{"compound": "gaseous Ni(CNMe)", "system": "name: (methyl isocyanide)nickel", "method": "ωB97M-V without VV10//ωB97X-D3(BJ)", "μ [D]": 1.91}
{"compound": "gaseous MoCl5(NHMe)", "method": "PBE0-D3(BJ)", "electric dipole moment [D]": 4.53, "energy of the highest occupied molecular orbital [eV]": -8.25, "computed ε_LUMO − ε_HOMO [eV]": 3.06, "ZPE [kJ/mol]": 160.2, "standard molar entropy at 298 K [J/(mol K)]": 473, "harmonic frequency of the strongest IR band [1/cm]": 386}
{"compound": "gaseous Ni(CO)3(PMe3)", "system": "name: tricarbonyl(trimethylphosphine)nickel", "method": "ωB97M-V without VV10//ωB97X-D3(BJ)", "μ [D]": 4.11}
{"compound": "gaseous Zn4(OCH2tBu)4(Et)4", "system": "from the crystal with space group P42/n, 2 formula units per primitive cell", "method": "rev-vdW-DF2", "dipole moment μ [D]": 0.00, "smallest harmonic vibrational wavenumber ν̃_min [1/cm]": 21, "mean Zn–C bond distance [angstrom]": 1.968, "mean Zn–O bond distance [angstrom]": 2.102}
{"compound": "gaseous CrO(NH2)(OH)Cl2", "method": "ωB97X-D3(BJ)", "remark": "a species has a lower, rearranged form", "dipole moment μ [D]": 3.53}
{"compound": "single gas-phase pair of neutral Ar and Rb atoms", "system": "lowest state identified, negative values mean the rubidium end is negative", "method": "scalar-relativistic r2SCAN", "electric dipole moment μ(r = 3 Å) [D]": -1.85, "electric dipole moment μ(r = 3.25 Å) [D]": -1.70, "electric dipole moment μ(r = 3.5 Å) [D]": -1.48}
{"compound": "single gas-phase pair of neutral V and Fe atoms", "system": "lowest state identified, negative values mean the iron end is negative", "method": "scalar-relativistic r2SCAN", "electric dipole moment μ(r = 0.2 Å) [D]": 1.41, "electric dipole moment μ(r = 0.25 Å) [D]": 0.95, "electric dipole moment μ(r = 0.3 Å) [D]": 0.43, "electric dipole moment μ(r = 0.35 Å) [D]": 0.18, "electric dipole moment μ(r = 0.4 Å) [D]": -0.29, "electric dipole moment μ(r = 0.45 Å) [D]": -1.95}
{"compound": "gaseous Al(C8H20N3)H2 (C8H20N3 has SMILES CN(C)CC[N-]CCN(C)C)", "system": "from the crystal with space group Pbcn, 4 formula units per primitive cell", "method": "rev-vdW-DF2", "dipole moment μ [D]": 1.16, "mean Al–N bond distance [angstrom]": 2.072}
{"compound": "gaseous RhH(CH3O)(acac)", "system": "acac: acetylacetonate", "method": "ωB97X-D3(BJ)", "dipole moment μ [D]": 3.14}
{"compound": "gaseous SnH(OMe)2", "system": "name: hydridodimethoxotin", "method": "ωB97M-V without VV10//ωB97X-D3(BJ)", "μ [D]": 1.80}
{"compound": "gaseous Zn(iPr)", "system": "name: isopropylzinc", "method": "ωB97M-V without VV10//ωB97X-D3(BJ)", "μ [D]": 0.63}
{"compound": "gaseous Si(CH2)(CH3)(N(CH3)2)2", "method": "ωB97X-D3(BJ)", "dipole moment μ [D]": 0.15}
{"compound": "gaseous [B(NEt2)3]2", "method": "PBE0-D3(BJ)", "electric dipole moment [D]": 0.22, "energy of the highest occupied molecular orbital [eV]": -5.72, "computed ε_LUMO − ε_HOMO [eV]": 5.43, "ZPE [kJ/mol]": 2238.0, "standard molar entropy at 298 K [J/(mol K)]": 1014, "harmonic frequency of the strongest IR band [1/cm]": 1466}
{"compound": "single gas-phase pair of neutral P and Xe atoms", "system": "lowest state identified, negative values mean the xenon end is negative", "method": "scalar-relativistic r2SCAN", "electric dipole moment μ(r = 0.25 Å) [D]": 5.18, "electric dipole moment μ(r = 0.3 Å) [D]": 0.81, "electric dipole moment μ(r = 0.35 Å) [D]": -4.17, "electric dipole moment μ(r = 0.4 Å) [D]": -2.87, "electric dipole moment μ(r = 0.45 Å) [D]": -2.36, "electric dipole moment μ(r = 0.5 Å) [D]": -2.70}
{"compound": "gaseous BMe2(dmp)", "system": "dmp: 3-dimethylaminopropyl", "method": "PBE0-D3(BJ)", "electric dipole moment [D]": 4.03, "energy of the highest occupied molecular orbital [eV]": -7.06, "computed ε_LUMO − ε_HOMO [eV]": 6.73, "ZPE [kJ/mol]": 654.2, "standard molar entropy at 298 K [J/(mol K)]": 411, "harmonic frequency of the strongest IR band [1/cm]": 3069}
{"compound": "gaseous TaCl4(SMe)", "system": "name: tetrachloro(methanethiolato)tantalum", "method": "ωB97M-V without VV10//ωB97X-D3(BJ)", "μ [D]": 2.10}
{"compound": "gaseous CuF", "method": "PBE0-D3(BJ)", "electric dipole moment [D]": 4.99, "energy of the highest occupied molecular orbital [eV]": -7.45, "computed ε_LUMO − ε_HOMO [eV]": 4.41, "ZPE [kJ/mol]": 3.7, "standard molar entropy at 298 K [J/(mol K)]": 226, "harmonic frequency of the strongest IR band [1/cm]": 619}
{"compound": "single gas-phase pair of neutral Kr and Ta atoms", "system": "lowest state identified, negative values mean the tantalum end is negative", "method": "scalar-relativistic r2SCAN", "electric dipole moment μ(r = 2.4 Å) [D]": -1.95, "electric dipole moment μ(r = 2.6 Å) [D]": -2.63, "electric dipole moment μ(r = 2.8 Å) [D]": -2.31, "electric dipole moment μ(r = 3 Å) [D]": -1.89, "electric dipole moment μ(r = 3.25 Å) [D]": -1.37, "electric dipole moment μ(r = 3.5 Å) [D]": -0.94}
{"compound": "gaseous Ir(CH3O)(CO)2", "method": "ωB97X-D3(BJ)", "dipole moment μ [D]": 1.56}
{"compound": "single gas-phase pair of neutral Sc and Nb atoms", "system": "lowest state identified, negative values mean the niobium end is negative", "method": "scalar-relativistic r2SCAN", "electric dipole moment μ(r = 1.2 Å) [D]": 0.31, "electric dipole moment μ(r = 1.3 Å) [D]": -0.24, "electric dipole moment μ(r = 1.4 Å) [D]": -0.75, "electric dipole moment μ(r = 1.5 Å) [D]": -1.16, "electric dipole moment μ(r = 1.6 Å) [D]": -1.48, "electric dipole moment μ(r = 1.8 Å) [D]": -1.90}
{"compound": "gaseous Ta(NtBu)(NH2)3", "method": "PBE0-D3(BJ)", "electric dipole moment [D]": 1.48, "energy of the highest occupied molecular orbital [eV]": -6.67, "computed ε_LUMO − ε_HOMO [eV]": 6.22, "ZPE [kJ/mol]": 528.7, "standard molar entropy at 298 K [J/(mol K)]": 492, "harmonic frequency of the strongest IR band [1/cm]": 1355}
{"compound": "gaseous WF5(NH2)", "system": "name: amidopentafluorotungsten", "method": "ωB97M-V without VV10//ωB97X-D3(BJ)", "μ [D]": 3.89}
{"compound": "gaseous B(O)H", "system": "name: hydridooxoboron", "method": "ωB97M-V without VV10//ωB97X-D3(BJ)", "μ [D]": 2.81}
{"compound": "single gas-phase pair of neutral Mg and Al atoms", "system": "lowest state identified, negative values mean the aluminum end is negative", "method": "scalar-relativistic r2SCAN", "electric dipole moment μ(r = 0.1 Å) [D]": 0.91, "electric dipole moment μ(r = 0.125 Å) [D]": 0.82, "electric dipole moment μ(r = 0.15 Å) [D]": 0.71, "electric dipole moment μ(r = 0.2 Å) [D]": 0.53, "electric dipole moment μ(r = 0.25 Å) [D]": 0.44, "electric dipole moment μ(r = 0.3 Å) [D]": 0.41}
{"compound": "an isolated pair of neutral Zn and Pt atoms", "system": "lowest electronic state found, positive if the Pt end is positive", "method": "scalar-relativistic r2SCAN", "electric dipole moment μ(r = 0.8 Å) [D]": 1.24, "electric dipole moment μ(r = 0.9 Å) [D]": 1.32, "electric dipole moment μ(r = 1 Å) [D]": 1.32, "electric dipole moment μ(r = 1.1 Å) [D]": 1.27, "electric dipole moment μ(r = 1.2 Å) [D]": 0.98, "electric dipole moment μ(r = 1.3 Å) [D]": 0.41}
{"compound": "gaseous NbCp(CO)3", "method": "ωB97X-D3(BJ)", "dipole moment μ [D]": 3.95}
{"compound": "gaseous Ga(C2H4)(C2H5)2", "method": "ωB97X-D3(BJ)", "dipole moment μ [D]": 0.23}
{"compound": "gaseous Mg(OMe)", "system": "name: methoxomagnesium", "method": "ωB97M-V without VV10//ωB97X-D3(BJ)", "μ [D]": 1.90}
{"compound": "single gas-phase pair of neutral S and Pt atoms", "system": "lowest state identified, negative values mean the platinum end is negative", "method": "scalar-relativistic r2SCAN", "electric dipole moment μ(r = 0.7 Å) [D]": 1.90, "electric dipole moment μ(r = 0.8 Å) [D]": 3.86, "electric dipole moment μ(r = 0.9 Å) [D]": 0.32, "electric dipole moment μ(r = 1 Å) [D]": -1.08, "electric dipole moment μ(r = 1.1 Å) [D]": -0.04, "electric dipole moment μ(r = 1.2 Å) [D]": 0.53}
{"compound": "gaseous GaMe2Et", "method": "PBE0-D3(BJ)", "electric dipole moment [D]": 0.10, "energy of the highest occupied molecular orbital [eV]": -7.00, "computed ε_LUMO − ε_HOMO [eV]": 6.46, "ZPE [kJ/mol]": 355.4, "standard molar entropy at 298 K [J/(mol K)]": 402, "harmonic frequency of the strongest IR band [1/cm]": 3029}
{"compound": "gaseous WO(NH2)2", "system": "name: diamidooxotungsten", "method": "ωB97M-V without VV10//ωB97X-D3(BJ)", "μ [D]": 3.78}
{"compound": "gaseous [Zn(CF3)2]2", "method": "PBE0-D3(BJ)", "electric dipole moment [D]": 0.09, "energy of the highest occupied molecular orbital [eV]": -8.88, "computed ε_LUMO − ε_HOMO [eV]": 7.23, "ZPE [kJ/mol]": 142.0, "standard molar entropy at 298 K [J/(mol K)]": 654, "harmonic frequency of the strongest IR band [1/cm]": 1102}